* HfZr4Zn3 in P4/mmm, V substituting for Zr (next to 4 Hf, 4 Zn and 4 Zr), 1 in 16: r²SCAN (remark: doubtful) net spin moment of the cell 2.126 μB, largest spin moment on one atom 2.311 μB
* ordered W0.5Mo0.5S1.75Te0.25 in No. 6, point defect Bi_Mo (next to 5 S and 1 Te), 1-in-4 replacement: rVV10 (remark: doubtful) net spin moment of the cell 0.127 μB, largest spin moment on one atom 0.037 μB